DFT results

Ni₂Cu₃ in R-3m by DFT (r2SCAN) => bulk elastic modulus 182 GPa